Compound & Space group & System & Theory & Remark & Result \\
\hline
Al0.25Ga0.75N/Si3N4 heterostructure formed on the polar surfaces of Al0.25Ga0.75N & - & Al atom (bonded to 4 N at 1.88 to 1.91 Å; 4.5 Å from the defect's centre; 5.8 Å into the Al0.25Ga0.75N from the interface at the metal face (0001) of Al0.25Ga0.75N) at interstitial H (charge +1; 3.9 Å into the Al0.25Ga0.75N from the interface at the metal face (0001) of Al0.25Ga0.75N) in a stack & r2SCAN ΔSCF on HSE06 geometries & atoms' shifts narrowly missed their lab check; one small model of the interface; the frozen core made Al's shifts 12% off in test molecules & Al 2p core-level shift relative to the same atom in the defect-free structure 0.26 eV \\
hexagonal lanthanum oxide & - & C_La, μ_tot(q = -3) = 2 μB, μ_tot(q = -4) = 1 μB & HSE06 & the same atoms are lower as another defect; such barriers missed their lab check, and real ones can be far lower & electron capture barrier Eb (classical, CCD, initial charge state q = -3) 0.00 eV; Marcus barrier height for electron trapping at the defect with charge -3 0.00 eV \\
the reaction HCOOH* → HCO* + OH* on Ru(0001) precovered with 1.3 cod per nm² & - & 1.59 nm² cell, cod: 1,5-cyclooctadiene & optB88-vdW//rev-vdW-DF2 & the same calculation in rev-vdW-DF2 missed its lab check on clean surfaces' barriers; any barrier to entering the layer is left out & transition-state energy relative to the gas-phase reactant -0.56 eV \\
carbon on the oxygen site with added hydrogen near the interface of a-HfO2 on a-InGa3Zn2O8 & - & 0.1 Å from interface 1 on the amorphous HfO2 side & HSE06 & one site in one model; includes a wider rearrangement of the stack; the passivant doesn't stay bonded at the defect; not checked against measurements & binding energy versus interstitial H 4.9 Å into amorphous InGa3Zn2O8, positive if bound, p-type limit with EF at the a-InGa3Zn2O8 VBM -0.86 eV; binding energy versus interstitial H 4.9 Å into amorphous InGa3Zn2O8, positive if bound, EF at the center of the a-InGa3Zn2O8 band gap -0.86 eV; binding energy (positive if bound) relative to interstitial H 4.9 Å into the amorphous InGa3Zn2O8, Fermi level at the CBM of amorphous InGa3Zn2O8 -0.86 eV \\
non-crystalline SiO2 bearing 4.1 fluorine atoms per nm² & - & etch step (*O)2SiF2 + ClF3(g) → (*O)SiF3 + *OClF2 (ClF3 breaking the Si-O back bond), Si site with initial bond lengths Si-F 1.56, 1.58 Å and Si-O 1.60, 1.61 Å, breaking the 1.61 Å bond, 1.45 nm² cell & HSE06-D3(BJ)//r2SCAN+rVV10 & not checked against measurements; one patch of a glass that a learned potential made; one site of one small amorphous model; other bonds change too; the surface is metastable, as it has a lower form & ΔE_rxn (separated reactants → product, best site found) -0.49 eV \\
tetragonal P42/nmc ZrO2 with Ho substituting 6.25% of the cation sites and charge-compensating vacancies on 1.56% of the O sites & - & stress-free, Zr30Ho2O63 SQS supercell, one configuration & PBEsol & the same calculation in r2SCAN+rVV10 missed its lab check & energy difference from the polar Pca2_1 phase, E − E(Pca2_1) -2.1 meV per formula unit \\
bare TiSi2 (001) substrate (C54 phase) & - & C atom (bonded to 2 H, and to 2 Si and Ti of the surface) of intact adsorbed CH2, surface coverage 0.64 nm⁻² & RPBE ΔSCF on r2SCAN+rVV10 geometries & not checked against measurements; the thin slab distorts; the surface is metastable, as it has a lower form & EB(C 1s) + Φ(adsorbate-free surface) − EB(C 1s of C bonded to 4 H in gas-phase CH4) -2.81 eV \\
gas-phase oxidative addition WCp2 + GeH4 → WH(GeH3)Cp2 & - & - & r2SCAN-D4//ωB97X-D3(BJ) & the same calculation in ωB97M-V missed its lab check on transition metals' reaction enthalpies; strong spin-orbit coupling is left out & heat of reaction ΔH at 298 K -191.1 kJ/mol \\
Ag at the Σ5 (001) twist grain boundary in fcc Ir & - & solute coverage of one atom per 0.74 nm² & PBEsol & only its sign in r2SCAN was checked against measurements & Rice-Wang ΔW_sep per solute, no solute migration to a better surface site after cleavage (< 0 embrittling) -0.85 eV \\
amorphous Ga-Zn oxide (Ga:Zn = 2:1) & - & O atom (bonded to 3 Ga; 3.64 Å from the defect) at an O vacancy (charge 0; the missing O was bonded to 3 Ga; nearest metals Ga at 1.5 Å, Ga at 1.9 Å, Ga at 2.2 Å, Ga at 3.1 Å and Zn at 3.4 Å) & LAK on r2SCAN geometries & such values missed their lab check; a learned potential made the glass; includes a lasting rearrangement of the glass & ¹⁷O C_Q 5.78 MHz \\
cubic gold & Fm-3m, cubic & free-standing (111) nanofilm (thickness 0.71 nm), 3 layers of atoms, upper face decorated with ordered fluorine adatoms at an areal density of 6.8 nm⁻² & r2SCAN & this method missed its lab check on elements' work functions & mean work function φ (upper and lower surfaces) 6.28 eV \\
a shorted capacitor of polar (Pca21) Hf0.5Zr0.5O2 (001) between O-ended IrO2(100) electrodes & - & 8 cation planes thick, ordered alloy, rutile IrO2 strained to fit the film, abrupt single-domain model, polarization counted from cubic fluorite, with 1/2 O removed for each outermost cation at its top interface & TASK on r2SCAN+rVV10 geometries & not checked against measurements; an electrode reconstructed; such voltages were far off in lab checks, mostly with the wrong sign & built-in potential at zero displacement field (top minus bottom electron barrier) -0.87 V \\
β-silicon nitride & - & Ti_Si–C_Si center, charge 0, atom: C with 4 N at 1.47 to 1.55 Å, part of the defect & r2SCAN ΔSCF & such values missed their lab check & ΔEB(C 1s) relative to C_Si (q = 0) -0.15 eV; initial-state term of ΔEB(C 1s) (reference: C on the Si site, defect charge 0) -0.17 eV; final-state contribution to the C 1s core-level shift relative to C on the Si site in charge state 0 0.02 eV \\
a 2-atom Nb cluster on Si(111), with one CH3 on each top Si atom & - & lowest form found, unreacted with the surface & r2SCAN+rVV10 & this method missed its lab check; an atom lies within the surface; includes the cost of raising sunken adatoms to the surface; rests on an intact structure that is metastable against reacting with the surface & energy gain per atom on clustering of isolated adatoms (positive if clustering is favourable) -0.71 eV; energy to remove one atom from the cluster as an isolated adatom -1.42 eV \\
pristine Nb(110) & - & ordered monolayer of the carboxylic acid C19H38O2 (R-COOH → RCOO* + ½ H2, R = octadecyl), grafting density 4.34 molecules/nm², 1 per simulation cell & optB88-vdW on rev-vdW-DF2 geometries & not checked against measurements; noisy by about 0.05 eV & bare-substrate work function 4.71 eV \\
wurtzite ZnO & P63mc & Na on Zn's site next to Na on Zn's site, charge -1, spin 1/2, about Cs symmetry, nucleus: Na with 4 O at 2.14 to 2.27 Å, part of the defect, 2.27 Å from the atom with the most spin & HSE06 & the isotropic part lacks core polarization & a_iso(²³Na) -4.69 MHz; ²³Na dipolar hyperfine coupling T (A∥ = a_iso + 2T) 4.13 MHz \\
amorphous GaZnO_x (Ga/Zn = 1/5) & - & Ga atom (bonded to 5 O; 3.37 Å from the defect) at interstitial H (charge -1; as H on metal; nearest metals Zn at 1.6 Å, Ga at 1.7 Å, Ga at 3.1 Å, Zn at 3.2 Å and Zn at 3.4 Å) & r2SCAN & such values missed their lab check; a learned potential made the glass; usually not the lowest form at this charge & ⁷¹Ga quadrupole coupling constant (C_Q) -14.1 MHz; electric field gradient asymmetry parameter 0.81 \\
the bcc Mo(110) / ThSi2-type LaSi2(100) junction & - & listed from the bottom up, matched at 26:3 surface cells, strained by up to 1.4%, each crystal's close-packed rows turned from the last one's by 7° & r2SCAN & this method missed its lab check; an idealized interface; a layer is distorted or partly rebuilt; a lower structure may exist & work of adhesion between lower Mo and upper LaSi2 2.84 J/m2 \\
monoclinic ZrO2 & P21/c & Pt on Zr's site, charge -1, spin 1/2, about C1 symmetry, nucleus: O with 1 Pt at 1.98 Å and 2 Zr at 2.02 to 2.15 Å, 1.98 Å from the atom with the most spin & HSE06 & this charge is never the stable one & ¹⁷O isotropic hyperfine coupling constant -7.96 MHz; ¹⁷O anisotropic HFCC A_aniso (A∥ = A_iso + 2A_aniso) -2.13 MHz; eQV_zz/h at the ¹⁷O nucleus -5.72 MHz; asymmetry parameter η 0.19; Voronoi atomic spin population ρ 0.011 electrons; Ns↑ − Ns↓ in the atom's PAW sphere 0.001 electrons \\
amorphous mixed oxide of indium, gallium and zinc in the atomic proportions 2:3:1 & - & In atom (bonded to 5 O; to 6 O without the defect; 3.06 Å from the defect) at interstitial H (charge -1; as a hydroxyl; nearest metals In at 2.6 Å, Ga at 2.8 Å, In at 2.9 Å, Ga at 3.0 Å and In at 3.1 Å) & LAK on r2SCAN geometries & such values missed their lab check, which had only other elements; a learned potential made the glass; metals trap two of the electrons, and in HSE06 such forms are almost never as stable as charge +1; includes a lasting rearrangement of the glass & quadrupole coupling constant C_Q of ¹¹⁵In 238 MHz \\
HfSiO4 & I41/amd & Ir on Hf's site & HSE06 & this charge state isn't settled & shortest Ir–O bond length, q = +3 1.94 Å; iridium displacement from the lattice site in the +3 charge state 0.21 Å; shortest Ir–O bond length, q = +2 1.94 Å; iridium displacement from the lattice site in the +2 charge state 0.24 Å; shortest Ir–O bond length, q = +1 1.99 Å; iridium displacement from the lattice site in the +1 charge state 0.24 Å \\
a regular O atom near the interface of SiO2 on Si0.75Ge0.25(001) strained to Si & - & 0.2 Å into the Si0.75Ge0.25 from interface 2, total charge +1, reaction: H in a bond of the channel → H on the interface's O & HISS & one path at one site in one model; not checked against measurements & ΔE = E_final − E_initial 0.00 eV \\
amorphous InGaO_x (In/Ga = 1/5) & - & Ga atom (bonded to 5 O; 3.27 Å from the defect) at interstitial H (charge -1; as H on metal; nearest metals Ga at 1.6 Å, In at 2.3 Å, Ga at 3.0 Å, In at 3.1 Å and Ga at 3.2 Å) & r2SCAN & not checked against measurements; a learned potential made the glass; usually not the lowest form at this charge; without the cell's charged background, about 0.2 eV higher per unit of positive charge; with the core hole its sign may differ & initial-state Ga 1s core-level binding energy shift relative to the Ga average in the defect-free film -0.39 eV; Ga 1s binding energy shift in the initial-state approximation, relative to the same atom without the defect 0.10 eV \\
gaseous ZrCl(OEt) & - & name: chloro(ethoxo)zirconium & binary-encounter-Bethe (BEB) theory on G0W0 levels//ωB97X-D3(BJ) & not checked against measurements; a ground state's spin is unsure & total ionisation cross section σ_ion for 50 eV electrons 16.2 Å²; total ionisation cross section σ_ion for 70 eV electrons 16.9 Å²; total ionisation cross section σ_ion for 100 eV electrons 16.2 Å²; total ionisation cross section σ_ion for 200 eV electrons 12.7 Å²; total ionisation cross section σ_ion for 500 eV electrons 7.41 Å²; total ionisation cross section σ_ion for 1000 eV electrons 4.47 Å² \\
cubic nickel disilicide & Fm-3m, cubic & one added atom of platinum, in a Ni site, the original Ni pushed off it & RPBE & not checked against measurements; the real crystal may never be dilute in its defects & formation energy relative to the most stable Pt site in the extreme Ni-rich limit, where a native defect has zero formation energy 1.84 eV; formation energy relative to the most stable Pt site in the extreme Si-rich limit, where a native defect has zero formation energy 2.89 eV; defect formation energy relative to the lowest-energy Pt site, with chemical potentials halfway between their extremes 2.24 eV \\
nitrided 4H-SiC/SiO2 stack with (0001) and (000-1) interfaces & - & C atom (bonded to 4 Si at 1.88 to 1.91 Å; 2.8 Å from the defect's centre; 1.3 Å into the 4H-SiC from the interface at the Si face (0001) of 4H-SiC) at interstitial H (charge 0; spin moment 1 μB; 1.5 Å into the amorphous SiO2 from the interface at the Si face (0001) of 4H-SiC) in a stack & r2SCAN ΔSCF on HSE06 geometries & atoms' shifts narrowly missed their lab check; one small model of the interface; the mean of any spin-split line; includes a wider rearrangement of the stack; atoms move off their sites & C 1s core-level shift relative to the same atom in the defect-free structure 1.44 eV \\
chlorinated α-Al2O3 (0001) surface with 5.1 terminal Cl and 5.1 bridging OH groups per square nanometre & - & reaction O-H* + SiH3(NiPr2) → O-SiH3* + HNiPr2 (first ligand exchange), surface cell area 1.37 nm² & r2SCAN+rVV10 & - & zero-point vibrational contribution to ΔE_ads in the pre-reaction state 0.01 eV; difference in zero-point energy between the separated products and the separated reactants (products minus reactants) 0.03 eV \\
monoclinic IGZO & P2/m, monoclinic & Vac_Ga–Zn_Ga center, cation-ordered structure, total magnetic moment 1 μB for q = -1 and 0 μB for q = -2 & HISS & one charge is never the lowest (negative U); the spin is unsure; the pair isn't bound at some charges; from an extrapolated curve; such barriers missed their lab check, and real ones can be far lower & classical hole-capture energy barrier from the crossing of the configuration-coordinate curves, initial charge -2 0.22 eV \\
cubic boron nitride & F-43m, cubic & Ir_B & DD-RSH-CAM & - & shortest Ir–N bond length, q = -1 1.91 Å; iridium displacement from the lattice site in the -1 charge state 0.00 Å; shortest Ir–N bond length, q = -2 1.91 Å; iridium displacement from the lattice site in the -2 charge state 0.10 Å \\
reaction Al(N(CH3)2)2(iPr-amd)* → Al(N(CH3)2)(iPr-amd)* + N(CH3)2* on Al/Cu-terminated η2-CuAl(001) (axes b < c < a) & - & iPr-amd: N,N'-diisopropylacetamidinate & rev-vdW-DF2 & this method puts whole depositions too far uphill & ΔE_rxn (species adsorbed separately) -0.09 eV \\
iPrOH adsorbed on bare monoclinic HfO2(001) & - & associative (non-dissociative) adsorption at 0.95 nm⁻² & r2SCAN+rVV10 & the surface is metastable, as it has a lower form; at best metastable, as a reacted form is lower in r2SCAN+rVV10; a bond of the surface opens & total Bader charge summed over the adsorbate atoms, net of nuclear charge 0.02 e; adsorption-induced vacuum level shift -0.77 eV \\
zinc-blende BP & F-43m & Er on B's site & r2SCAN & - & number of unpaired non-4f electrons (q = +1) 1; number of unpaired non-4f electrons (q = 0) 0.0 \\